Calculations on Sn2LaBi3Pb2O12 in R3 with WC yield a calculated electronic band gap of 2.18 eV. With MACE-MPA-0 (machine-learned potential), we obtain for Al3BGaP5 in Cm, No. 8 a bulk elastic modulus of 92 GPa. With GGA-PBEsol, we obtain for a (11-20)-cut slab of MgTe4Zn3 (≈11 Å thick, Te → O substitution at the outermost Te sites) an EA of 3.49 eV. With PBEsol+DMFT, we obtain for Ta substituting for Mn (site 1 of 2) in ZnMnSiO5 in P-1 (1 in 4) (remark: not the ground state) a max. long-lived d moment (PM state) of 3.452 Bohr magnetons and a largest instantaneous d-shell magnetic moment of 3.588 Bohr magnetons. With HSE, we obtain for Co2Y3 in P-3m1, No. 164 (remark: doubtful: it includes the strain energy of another functional's geometry) a heat of formation of 0.16 eV atom⁻¹. Calculations on a Sn_Sb center in BrSbSr2 in R-3m, No. 166 (1 in every 7 substituted) with HSE (remark: doubtful: it includes the strain energy of another functional's geometry) yield a substitution energy E_sub of 2.25 eV. With PET-OMat-S (machine-learned potential), we obtain for NaCl-type NpTe a heat of formation of -0.58 eV atom⁻¹. With GGA-PBEsol, we obtain for C6Ti3V2Zr in C2/m, No. 12 a bulk elastic modulus of 274 GPa.